First-principles data

gallium aluminum arsenide GaAlAs2 [P1], tin-on-aluminum substitution (Sn_{Al}) (site 1 of 3), 1-in-6 replacement; GGA-PBE (remark: doubtful); energy of substitution 1.6 eV
PbGeCSi [R3m], neutral Si vacancy, 28-atom cell; r²SCAN; density of states within about 0.4 eV of the Fermi energy 0.274 states/eV per atom
potassium magnesium antimonide KMgSb [P63mc], (10-10) surface, slab thickness = 8.3 Å; PBE+D3(BJ) (remark: doubtful: it includes the strain energy of another functional's geometry); γ_surf 0.4 J m⁻²
molybdenum thallium telluride Mo3TlTe3 [P63/m], (0001) surface, slab thickness = 9.2 Å; GGA-PBE; valence band maximum below the vacuum level 4.5 eV
LiSbF2Br2 [Pmn21], (100) surface, 7.8 Å film; GGA-PBEsol; γ_surf 0.1 J m⁻²
GeTe (germanium telluride), gallium-on-germanium substitution (Ga_{Ge}) in a sheet, 5.56% Ga doping; GGA-PBEsol; vacuum work function 4.2 eV
rhenium nitride Re3N [P-6m2], (11-20) surface, slab thickness = 5.6 Å; r²SCAN; vacuum work function 4.6 eV
Ge2Si3C3Sn2 [P3m1]; r²SCAN+rVV10; density of states within about 0.4 eV of the Fermi energy 0.079 states/eV per atom
GeSiO4 [P21], (100) surface, slab thickness = 4.4 Å; GGA-PBEsol; conduction band minimum below the vacuum level 4.1 eV
Nb2Mo2SeS5 [Pm]; GGA-PBE; density of states within about 0.4 eV of the Fermi energy 0.417 states/eV per atom; alloy formation enthalpy from the P21/m parent compounds NbMoSe3 and NbMoS3 4.789 meV atom⁻¹
β-germanium nitride, (0001) surface, slab thickness = 7.7 Å; PET-OMAD-S (machine-learned potential); γ_surf 2.1 J m⁻²
NbSi4C5 [Cm]; r²SCAN; density of states within about 0.4 eV of the Fermi energy 0.205 states/eV per atom
anti-rutile dititanium nitride, (100) surface, slab thickness = 7.4 Å; LDA (remark: doubtful: it includes the strain energy of another functional's geometry); γ_surf 3.4 J m⁻²
molybdenum tungsten silicide MoWSi4 [P4/nmm]; GGA-PBE; volume 14 Å^3/atom
Pd (palladium) [Fm-3m], (111) surface, slab thickness = 9.0 Å; GGA-PBE; γ_surf 1.3 J m⁻² [experiment: Pd (fcc, Fm-3m): mean surface energy 2.1 J/m²]
TiSiN2O [Cm], fluorine-on-oxygen substitution (F_{O}) (next to 2 Ti), 25% F doping; GGA-PBE; lattice parameter a 5.337 Å; b-axis lattice constant 9.635 Å; lattice constant c 5.236 Å; ⟨d_NN⟩ (dopant site, 2-fold coordination) 1.945 Å; lattice volume change on a per-atom basis -0.251 %
InGaNAs [P3m1], neutral indium-on-gallium antisite defect (In_{Ga}) (next to 1 N), cell size N_atoms = 32; GGA-PBEsol; calculated energy separation between the highest filled and lowest empty states 0.000 eV
LiBiO3 (lithium bismuthate) [R-3]; vdW-DF-cx; formation energy per atom -1.2 eV/atom
hafnium nickel silicide HfNi2Si2 [I4/mmm], (100) surface, slab thickness = 3.7 Å; PW91; vacuum work function 4.5 eV
Sb2S3 (antimony trisulfide) [Pnma], 2D sheet, 1 monolayer; HSE06@PBE (remark: doubtful: the step to a band edge, which was taken from another method's bands, may not hold here); conduction band minimum below the vacuum level 4.0 eV
WC-type molybdenum phosphide, (11-20) surface, slab thickness = 9.7 Å; LDA; density of states within about 0.2 eV of the Fermi energy 0.909 states/eV per atom
rammelsbergite (NiAs2) [Pnnm], (010) surface, 5.8 Å film; GGA-PBEsol; γ_surf 1.2 J m⁻²
Pd3Ni5 [Pm]; GGA-PBEsol; lattice parameter a 4.481 Å; b-axis lattice constant 2.614 Å; lattice constant c 8.335 Å; cell angle beta (conventional cell) 90.29 °
lanthanum ruthenium phosphide LaRu2P2 [I4/mmm], tellurium-on-phosphorus substitution (Te_{P}), 1-in-10 replacement; LAK (remark: doubtful: it includes the strain energy of another functional's geometry); energy of substitution 1.7 eV